DFT results

When antimony replacing sulfur in Zr2N2S (No. 194) (1 of 8 replaced) is calculated with r²SCAN (remark: doubtful), the net spin magnetic moment per cell is 0.444 μ_B and the largest atomic spin magnetic moment is 0.126 μ_B.
We ran DFT-LDA on a neutral indium monovacancy (next to 4 P) in In2NP (No. 160) (supercell size: 32 atoms) (remark: doubtful) and found that its net spin magnetic moment per cell is 0.450 μ_B and its largest atomic spin magnetic moment is 0.124 μ_B.
We ran GGA-PBEsol on phosphorus replacing oxygen (3-fold site) in MgTiO3 (No. 12) (1 of 18 replaced) and found that its net spin magnetic moment per cell is 1 μ_B and its largest atomic spin magnetic moment is 0.327 μ_B.
We ran GGA-PBEsol on bismuth replacing germanium in GeSi5 (No. 164) (1 of 8 replaced) (remark: doubtful) and found that its net spin magnetic moment per cell is 0.320 μ_B and its largest atomic spin magnetic moment is 0.007 μ_B.
When chlorine replacing oxygen (site 2 of 2) in SrCaAu4O8 (No. 82) (x_Cl = 6.25%) is calculated with GGA-PBEsol (remark: doubtful: the moment doesn't fit the electron count, so bands are partly filled on this k-mesh), the net spin magnetic moment per cell is 0.811 μ_B and the largest atomic spin magnetic moment is 0.167 μ_B.
When a neutral Li interstitial in In2Ga2AlP5 (Cm) (30-atom cell) is calculated with PBE+D3(BJ) (remark: doubtful), the net spin magnetic moment per cell is 0.000 μ_B and the largest atomic spin magnetic moment is 0.000 μ_B.
We ran r²SCAN on a neutral Ge vacancy in GeSiO4 (Cmmm) (24-atom cell) and found that its net spin magnetic moment per cell is 3.977 μ_B and its largest atomic spin magnetic moment is 0.568 μ_B.
We ran GGA-PBE on a neutral tantalum monovacancy (site 2 of 2) in LiAgTa2O6 (No. 146) (supercell size: 40 atoms) and found that its net spin magnetic moment per cell is 1 μ_B and its largest atomic spin magnetic moment is 0.438 μ_B.